Computed values

1. Ra2SrP2 (P-3m1): HSEsol ΔEf -0.9 eV/atom
2. U2OsB6 (Pbam): DFT (r2SCAN) ΔEf -0.6 eV/atom
3. YZrSn (Pnma), spin-restricted: DFT (r2SCAN) ΔEf -0.6 eV/atom
4. SrI2 (Fm-3m): r2SCAN+rVV10 K0 26 GPa
5. NaAlTe2 (Pna21): DFT (PBE) D_calc 3.58 g/cc, energy above the lowest-energy combination of other phases 7 meV atom⁻¹, atomisation energy per atom 3.02 eV/atom
6. ScTiN2 (R-3m): DFT (r2SCAN) volume per atom 10 Å3/atom
7. Pt2HfSi (P63/mmc): DFT (r2SCAN) shear modulus G 72.7 GPa, elastic modulus 196 GPa
8. Li2Be9H20 (I-4): DFT (r2SCAN) ΔEf -0.1 eV/atom
9. Na2PtSe2 (Cmc21): DFT (r2SCAN) electronic contribution to the dielectric constant from r2SCAN 6.67
10. LiTaWO6 (R3): DFT (r2SCAN) D_calc 6.84 g/cc, energy above the lowest-energy combination of other phases 101 meV atom⁻¹, atomisation energy per atom 6.41 eV/atom
11. Ta5N6 (P-62m): DFT (r2SCAN) ΔEf -1.0 eV/atom
12. CsCoCl4 (P-1): r2SCAN+rVV10 volume per atom 25 Å3/atom